A N substitutional on O neighboring a N substitutional on O in alpha-quartz SiO2 (space group P3_221) (charge -1, spin 1/2, about C1 symmetry, nucleus: N with 2 Si at 1.67 Å, part of the defect and with the most spin) was studied in hybrid DFT (HSE06) (remark: HSE06, which gave the structure, may spread the hole too far), where its isotropic hyperfine parameter A_iso of ¹⁴N equals 17.6 MHz, its axial part b of the ¹⁴N hyperfine interaction (A∥ = a_iso + 2b) equals 28.5 MHz, its ¹⁴N NQCC equals 3.78 MHz, its EFG asymmetry (Vxx − Vyy)/Vzz equals 0.63, its atomic spin population (Voronoi partitioning) equals 0.592 electrons and its s-projected spin magnetization within the atom's PAW sphere equals 0.014 electrons. A Zn atom (bonded to 4 O at 1.97 to 2.02 Å) in InGaZnO4 quenched into the amorphous state at 270 K ps⁻¹ (defect-free quenched configuration #2) was studied in r2SCAN with semicore states (remark: such values missed their lab check; a learned potential made the glass), where its ⁶⁷Zn NQCC (C_Q) equals 14.1 MHz. An interstitial Mg atom in c-Si (at the lowest point of the migration energy curve) was studied in DFT (PBEsol) (remark: the same calculation in r2SCAN missed its lab check), where its Ω_rel for q = +2 with EF at the valence-band maximum equals 14.2 Å^3 and its relaxation volume ΔV_rel of the +2 charge state, Fermi energy at the conduction band edge equals 8.2 Å^3. Within DFT (r2SCAN), the Al_Cu–S_Cu defect pair in Cu (space group Fm-3m) (supercell of 108 sites, pair distance 2.83 Å, ideal sites 2.53 Å apart, 4 shared host neighbours) is found to have an excess relaxation volume of the pair over the two separated defects combined of 0.7 Å^3, a maximum host-atom displacement of 0.08 Å, a Bader charge on Al of 1.69 e, a minimum Al-Cu distance of 2.51 Å, a displacement of Al from the ideal lattice site of 0.06 Å and a Bader charge on S of -0.80 e. the surface reaction cyclo[CH2CH2CH2CH2CH](ads) → cyclo[CH2CH2CH2CHCH](ads) + H(ads) on Ru(10-11) was studied in optB88-vdW//rev-vdW-DF2 (remark: not checked against measurements), where its reaction energy with each species adsorbed separately equals -0.59 eV. Within HSE06 ΔSCF on r2SCAN+rVV10 geometries, an Al atom (bonded to O and 2 C, and to O of the surface) of intact adsorbed AlMe2(OiPr) on hydroxylated α-Al2O3(0001), with 15.3 bridging OH per nm² (coverage 0.73 per nm²) (remark: not checked against measurements) is found to have an Al 2p3/2 core-level binding energy shift ΔEB referenced to Al bonded to O and 2 C in the free Al(CH3)2(OiPr) molecule of -2.29 eV. Within HSE06 on r2SCAN geometries, an In atom (bonded to 5 O; to 6 O without the defect; 2.66 Å from the defect) at an O vacancy holding two H (charge +2; as one H on metal and a hydroxyl; the missing O was bonded to 3 In and 1 Zn; nearest metals Zn at 2.1 Å, In at 2.1 Å, In at 2.2 Å, In at 2.7 Å and Zn at 2.8 Å) in amorphous In-Zn oxide (In:Zn = 1:3) (remark: such values missed their lab check, which had only other elements; a learned potential made the glass) is found to have a nuclear quadrupole interaction constant C_Q(¹¹⁵In) of 170 MHz. a slab model of the orthorhombic Pca21 HfO2 (011) surface (free-standing, 7 cation layers) (polar axis [001], no adsorbates) was studied in r2SCAN+rVV10 (remark: not checked against measurements; it may have no barrier to the lower form; only metastable), where its average cation Bader charge in cation layer 7 (counted from the positive polar surface) equals 2.61 e.